{"formula": "CrMnSe2", "sg": "P4/mmm", "xc": "HSE06", "maximum spin magnetic moment on a single atom [Bohr magnetons]": 4.541}
{"formula": "RbAu", "sg": "Pm-3m", "case": "+2.25% biaxial strain in the (001) plane", "xc": "PBE", "static relative permittivity": 10}
{"formula": "V2Ni2Pb", "sg": "Pmc2_1", "xc": "PBE", "formation energy from the elements [eV/atom]": 0.2}
{"formula": "PdNi5Sn2", "sg": "Pmm2", "case": "+2.25% shear strain between [100] and [010]", "xc": "PBE", "density of states N(E) averaged over approximately E_F ± 0.2 eV [states/eV per atom]": 0.654, "energy difference ΔE with respect to the unstrained lattice [meV atom⁻¹]": 1.338, "shear stress τ [GPa]": 1.398}
{"formula": "hexagonal YGaO3", "sg": "P63cm", "xc": "SevenNet-l3i5 (machine-learned potential)", "elastic stiffness constant C44 [GPa]": 96.44, "Poisson's ratio (Voigt–Reuss–Hill average)": 0.306, "speed of sound (longitudinal, polycrystalline) [km/s]": 6.782, "transverse elastic wave velocity in the polycrystal [km/s]": 3.583, "Θ_D (elastic) [K]": 510.6}
{"formula": "CsTiCl3", "sg": "P63/mmc", "case": "-1.5% biaxial strain in the (0001) plane", "xc": "PET-OMat-S (machine-learned potential)", "energy difference ΔE with respect to the unstrained lattice [meV atom⁻¹]": 0.952, "mean in-plane stress σ_∥ (positive = tensile) [GPa]": -0.388}
{"formula": "ordered Ta0.5Nb0.5Cl4", "sg": "P422", "xc": "PET-OMat-S (machine-learned potential)", "atomic volume [Å³ per atom]": 33}
{"formula": "Li8S3O", "sg": "Pm-3m", "xc": "r2SCAN", "electron band mass [m0]": 0.46}